Simulation summary

Task: estimate the rVV10 result for ZrHf2S2Se4 (P-3m1, trigonal).
Answer: hole effective mass (harmonic mean over directions) 0.264 m_0, shear modulus (VRH average) 23.41 GPa, modulus of elasticity (Hill average) 57.99 GPa, C11 118.2 GPa and C12 25.10 GPa

Q: What does PBEsol give for ordered In0.8Al0.2As (I-4m2, tetragonal)?
A: The volume per atom is 27 Å³/atom.